Calculated properties

compound & symmetry & case & theory & remark & result \\
\hline
Zr6AuSn & Pm-3 & - & vdW-DF-cx & - & density of states within about 0.4 eV of the Fermi level 0.882 states/eV per atom \\
monoclinic HfTa5C6 & C2/m & C(i)^{×}, supercell of 36 atoms & HISS & - & density of states within about 0.4 eV of the Fermi level 0.209 states/eV per atom \\
δ-Al3Ni2 & P-3m1 & Li(Al) (6-fold site), 1 out of 18 & AM05 & - & density of states within about 0.4 eV of the Fermi level 0.328 states/eV per atom \\
cubic IrPt7 & Fm-3m & - & r2SCAN+SOC & - & density of states within about 0.4 eV of the Fermi level 1.359 states/eV per atom \\
rhombohedral Mg2LaNi9 & R-3m & V(Mg)^{×}, supercell of 36 atoms & r2SCAN meta-GGA & - & density of states within about 0.4 eV of the Fermi level 0.931 states/eV per atom; spin polarisation near the Fermi level -49.17 %; net spin moment of the cell 10.18 μB; largest spin moment on one atom 0.496 μB \\
B2 BeCu & - & Fe(Be), 1 out of 16 & WC & - & density of states within about 0.4 eV of the Fermi level 0.303 states/eV per atom; spin polarisation near the Fermi level -21.34 %; net spin moment of the cell 1.709 μB; largest spin moment on one atom 1.931 μB \\
fcc elemental silver & - & - & SCAN+rVV10 & doubtful & density of states within about 0.4 eV of the Fermi level 0.285 states/eV per atom \\
rhombohedral Na2TcI6 & R-3 & S(I), 1 out of 24 & OFR2 & - & density of states within about 0.4 eV of the Fermi level 0.736 states/eV per atom \\